DFT results

We ran rev-vdW-DF2 on the reaction AlH3Cl* + MoCl3* → MoHCl3* + AlH2Cl* on Mo(110) (remark: this method puts whole depositions too far uphill; a bond is so stretched that an adsorbate may be little more than its pieces) and found that its reaction energy for separately adsorbed reactants and products is -1.02 eV.
We ran a mean-field microkinetic model on RPBE//rev-vdW-DF2 (worse than guessing on published processes) on thermal ALD of WSi2 on Si-terminated tetragonal WSi2(112) from WOCl4, then SiH3CH3 (doses: 10 Pa for 2 s then 100 Pa for 10 s, with 5 s purges) (remark: this model missed its lab check; some by-products' volatility is assumed; saturation is unsure, as dense layers rebuild the surface; no growth of WSi2, with solid SiO2 favoured; that may be false, as this functional puts deposition too far uphill) and found that its net Si atom uptake per ALD cycle at 100 °C is 0.00 atoms/nm², its net W atom uptake per ALD cycle at 100 °C is 0.00 atoms/nm², its net Si atom uptake per ALD cycle at 200 °C is 0.00 atoms/nm² and its net W atom uptake per ALD cycle at 200 °C is 0.00 atoms/nm².
We ran r2SCAN+rVV10 on a surface Ru atom (bonded to 9 Ru, and to O of the adsorbate; level with the adsorbate-free surface's top heavy atom) beside intact adsorbed BuOH on bare Ru(0001) (coverage 0.99 per nm²) and found that its shortest Ru-Ru bond distance is 2.60 Å, its largest bond length d(Ru–Ru) is 2.73 Å and its ruthenium–oxygen bond distance to the adsorbate is 2.24 Å.
When an O atom (bonded to 4 In at 2.07 to 2.29 Å) in a-InGaZnO (In:Ga:Zn = 2:1:1) (melt-quench model no. 5, without defects) is calculated with HSE06 on r2SCAN geometries (remark: such values missed their lab check; a learned potential made the glass; the sign means little, as η is near 1), the C_Q (e²qQ/h) of ¹⁷O is -1.77 MHz.
When the oxidation of the Si–Ge bond in the SiGe cluster model SiH2(GeH3)-GeH3 by H2O2 in aqueous solution (multistep oxidation in 1 M etchant with 3 extra explicit solvent waters) is calculated with DLPNO-CCSD(T)/CBS//B3LYP-D4 plus ωB97M-V/SMD solvation (remark: this method missed its lab check; in ωB97M-V/SMD it lies below a neighboring minimum, so is no barrier from that side), the ΔG(separated reactants → TS1) for Si-O formation with 2 H transfers at 25 °C is 113.6 kJ/mol.
We ran HSE06 on vanadium in an interstitial position in diamond cubic elemental silicon (Fd-3m) (remark: a lower state may be missing; less sure for a partly filled d or f shell; this method missed its lab check) and found that its transition level ε(+1/+2) measured from the VBM is 0.41 eV, its transition level ε(+1/+2) measured down from the CBM is 0.73 eV, its transition level ε(0/+1) measured from the VBM is 1.06 eV and its transition level ε(0/+1) measured down from the CBM is 0.08 eV.
We ran r2SCAN+rVV10 on the reaction Si* + Hacnac(g) → Si(acnac)* + H* (on O) (acnac = 4-iminopent-2-en-2-olate) at a top Si atom (originally bonded to 4 O) on a-SiO2, 1.4 free OH per square nanometre (1.45 nm^2 surface supercell) (remark: not checked against measurements; a state may be metastable; one patch of a glass that a learned potential made; the site is in a strained three-membered ring; the surface is metastable, as it has a lower form) and found that its energy of reaction for ligand uptake is -2.02 eV.
When chain-C6 adsorbed on Si-terminated NiSi2(111) (chain-C6: a chain of bare carbon atoms) is calculated with RPBE//rev-vdW-DF2 (remark: the same calculation in rev-vdW-DF2 missed its lab check; the surface itself rearranges), the formation energy ΔEf with respect to gaseous CH4 and H2 is 13.84 eV.
When the gas-phase ion-pair formation e⁻ + iPrCpH → C5H5⁻ (SMILES [C]1=CC=CC1) + iPr⁺ + e⁻ (parent molecule: 1-isopropylcyclopentadiene) is calculated with PBE0-D3(BJ)//ωB97X-D3(BJ) (remark: not checked against measurements), the thermochemical threshold at 0 K is 10.60 eV.
We ran r2SCAN with HSE06 band edges on H replacing O (HO) in ferroelectric orthorhombic hafnium dioxide (occupying 4a, 4 Hf + 3 O coordination at an average 2.33 Å, most favourable growth limit (H at -0.71 eV, O at -5.56 eV relative to the elements)) (remark: not checked against measurements) and found that its formation energy (charge +1, Fermi level at VBM) is -3.45 eV, its formation energy (charge 0, Fermi level at VBM) is 1.54 eV, its formation energy (charge -1, Fermi level at VBM) is 6.34 eV and its formation energy with the Fermi level at midgap is -0.40 eV.
When the reaction cyclo[CH(SiCl2)CHCHCHCH]* → cyclo[CH(SiCl)CHCHCHCH]* + Cl* on Si-terminated hexagonal MoSi2(10-11) is calculated with r2SCAN+rVV10//rev-vdW-DF2 (remark: the same calculation in rev-vdW-DF2 missed its lab check), the activation energy from the adsorbed reactant is 0.16 eV.
When the aqueous In-N bond-breaking reaction between HF and the [In(OH)3-NH2]⁻ cluster model of InN in caustic solution (3 additional explicit water molecules, 1 M etchant, pathway in which the metal first binds the incoming group) is calculated with ωB97M-V/SMD//B3LYP-D4 (remark: this method missed its lab check; the metal has fewer neighbors than in many solids, so may react far more easily than its film; the metal may hold too few waters; ωB97M-V's barriers on metals are below measured ones), the Gibbs free energy of activation ΔG‡ at 25 °C for the greatest climb from the reactants or any previously reached minimum is 39.6 kJ/mol and the base-10 logarithm of the per-bond Eyring rate in s⁻¹ at 25 °C and an etchant concentration of 1 mol L⁻¹ is 5.8.
We ran HSE06 on N replacing O (NO) in magnesium monoxide (Fm-3m) (charge +2, spin 1/2, about C2v symmetry, nucleus: Mg with 6 O at 2.04 to 2.29 Å, 3.06 Å from the atom with the most spin, mean of 2 alike) (remark: this charge is never the stable one) and found that its ²⁵Mg nuclear quadrupole coupling constant is 6.10 MHz, its electric field gradient asymmetry parameter is 0.17, its Voronoi atomic spin population ρ is 0.005 electrons, its s-projected spin magnetization within the atom's PAW sphere is 0.001 electrons and its integrated p spin density inside the atomic PAW sphere is 0.001 electrons.
We ran LAK + Boltzmann transport with a constant relaxation time on LaRh (Cmcm) (r2SCAN-optimized geometry with lattice parameters a < c < b) (remark: the same calculation in r2SCAN missed its lab check on Hall coefficients for a constant mean free path) and found that its initial slope dρ_H/dB of the ordinary Hall resistivity for B ∥ a at 295 K (negative if electron-like) is -4.62 ×10⁻¹⁰ m³/C, its low-field Hall coefficient R0 for H ∥ b at T = 295 K is 8.77 ×10⁻¹⁰ m³/C, its low-field ordinary Hall coefficient RH at 295 K for B ∥ c is -27.3 ×10⁻¹⁰ m³/C and its 295 K ordinary Hall coeff. (low field, avg. over directions, − for electrons, + for holes) is -7.72 ×10⁻¹⁰ m³/C.
We ran HSE06//r2SCAN+rVV10 on the removal of one surface atom as H2O(g) on hydroxylated monoclinic ZrO2(-111), with 4.5 bridging OH per nm², after adsorbing 1.5 HF per nm² (1.33 nm² cell) (remark: not checked against measurements; a rebuilt layer, which a real surface needn't reach; an upper bound) and found that its ΔE_rem (minimum over sites found, any ligands supplied by the surface) is 1.04 eV.
When a Si self-interstitial (Si_i) in β-trisilicon tetranitride (P63/m) (M_tot = 1 μ_B at q = +3, M_tot = 0 μ_B at q = +2, metastable state at q = +2) is calculated with HSE06 (remark: such energies were too low in their lab check), the vertical emission energy for radiative electron capture at charge state +3 is 4.23 eV and the vertical valence-band-to-defect transition energy, initial charge +3 is 1.54 eV.
We ran HSE06-D3//r2SCAN+rVV10 on HfCl4 on clean GaAs(110) (non-dissociative adsorption, θ = 0.74 nm⁻²) (remark: the same calculation in r2SCAN+rVV10 missed its lab check) and found that its Ead (negative values indicate attraction to the surface) is -1.52 eV.
When [MoO2F(OH)3]³⁻ in aqueous solution (distorted octahedron, spin multiplicity 2) is calculated with ωB97M-V/SMD//B3LYP-D4 with no outer waters, the intrinsic atomic orbital partial charge on molybdenum is 1.72 e, the IAO charge on the F ligand is -0.78 e, the mean IAO charge per oxido ligand is -0.94 e, the average intrinsic atomic orbital (IAO) charge per OH ligand is -0.69 e, the highest IAO charge on any H atom is 0.357 e and the electron spin population at the molybdenum centre is 0.84.
When Br-doped ZnO (P63mc, 6.25% of O sites substituted, 2.6×10²¹ cm⁻³) (neutral dopants in a periodic supercell, undoped r2SCAN lattice parameters, without SOC) is calculated with TASK on r2SCAN geometries (remark: not checked against measurements; the Fermi level is uncertain), the Fermi energy EF above the conduction-band minimum (CBM) is 1.625 eV.
We ran r2SCAN on an O atom (bonded to 3 In; 2.55 Å from the defect) at an O vacancy holding two H (charge +2; as one H on metal and a hydroxyl; the missing O was bonded to 4 In; nearest metals In at 1.9 Å, In at 2.2 Å, In at 2.3 Å, In at 2.5 Å and In at 3.7 Å) in In2O3 (amorphous) (remark: not checked against measurements; a learned potential made the glass; without the cell's charged background, about 0.2 eV higher per unit of positive charge; with the core hole its sign may differ) and found that its O 1s binding energy shift without final-state effects, relative to the O average in the defect-free film is -0.11 eV and its initial-state contribution to the O 1s binding energy shift, referenced to the same atom with no defect present is 0.18 eV.
When zinc blende GaN doped with 25% Lu on the cation sites (fully relaxed, single Ga36Lu12N48 SQS) is calculated with HSE06 on r2SCAN+rVV10 geometries (remark: not checked against measurements), the energy relative to the wurtzite phase is 71.2 meV per formula unit.
We ran LDA on wurtzite AlN with B on 2.08% of the cation sites (stress-free, one quasi-random Al47BN48 cell) and found that its open-circuit longitudinal sound velocity along the c axis is 11.02 km/s.
We ran ωB97X-D3(BJ) on gaseous Pd(PF3)⁻ (doublet, anion of: (trifluorophosphine)palladium) and found that its distance between Pd and P is 2.080 Å.
When interstitial H (charge 0; as H on metal; nearest metals Zn at 1.7 Å, Zn at 1.8 Å, Zn at 1.9 Å, Zn at 2.8 Å and Zn at 3.5 Å) in amorphous GaZnO_x (Ga/Zn = 1/2) is calculated with LAK on r2SCAN geometries (remark: not checked against measurements; a learned potential made the glass; the structure isn't a minimum in HSE06; this form is never the stable one in HSE06), the root-mean-square width of the entire electron spin resonance spectrum arising from indium, gallium and hydrogen hyperfine interactions is 10.3 mT, the overall ESR hyperfine broadening from In, Ga and H nuclei (standard deviation σ, single dominant nucleus excluded) is 0.5 mT and the spin PR (fraction of the ~160-atom supercell) is 0.049.